| Formula | Case | Functional | Remark | Result |
|---|---|---|---|---|
| polar orthorhombic (Pca21) HfO2 with Ca on 6.25% of the cation sites and compensating vacancies on 3.12% of the O sites | (111) film at -2% biaxial strain, one quasi-random Hf30Ca2O62 cell | r²SCAN+rVV10 | not checked against measurements | one third of the trace of the static dielectric tensor at fixed strain 19.9; κ along the surface normal of the film (static, fixed strain) 21.7; mean electronic dielectric constant 4.62; clamped static relative permittivity along a (long axis) 17.9; clamped static relative permittivity along b 20.1; static dielectric constant along the polar c axis at fixed strain 21.7 |
| tetragonal (P42/nmc) Hf0.5Zr0.5O2:Pb with Pb at a cation-site fraction of 6.25% and compensating V_O at an O-site fraction of 3.12% | fully relaxed Hf15Zr15Pb2O62 supercell, one special quasi-random structure | r²SCAN+rVV10 | this method missed its lab check; the tetragonal cell is distorted, and is tetragonal only on average | one third of the trace of the static dielectric tensor at fixed strain 28.0; minimum principal static dielectric constant (clamped, constant strain) 24.9; second-largest principal static permittivity at constant strain 27.7; greatest principal value of the static relative permittivity tensor at zero strain change 31.4 |
| SrZrO3 perovskite | monodomain Pnma phase, (110) film biaxially strained by -2%, pseudocubic setting with a ≤ b, fixed-strain response at 0 K | r²SCAN+rVV10 with PBEsol's Born charges and ε∞ | not checked against measurements | isotropic average of the static dielectric tensor 29.4; static dielectric constant perpendicular to the film 34.2; ε_a(0) 31.0; static dielectric constant along b 31.0; static permittivity parallel to the c axis 26.1 |
| monoclinic (P21/c) ZrO2 with Ga on 12.5% of the cation sites and Nb on 12.5% of the cation sites | stress-free, one quasi-random Zr24Ga4Nb4O64 cell | LDA | - | one third of the trace of the static dielectric tensor at fixed strain 21.2; minimum principal static dielectric constant (clamped, constant strain) 17.5; second-largest principal static permittivity at constant strain 22.0; greatest principal value of the static relative permittivity tensor at zero strain change 23.9 |